- BiMg2VO6 [Cmcm]: r2SCAN elongation ratio of the Wulff shape 1.18, degree of flatness of the equilibrium particle shape 1.114, proportion of the equilibrium particle surface occupied by the dominant facet type 33 %, area-averaged γ of the equilibrium crystal shape (ECS) 0.84 J m-2, ΔE_f (5 nm particle) -2.390 eV atom⁻¹, sphericity (Wulff construction) 0.93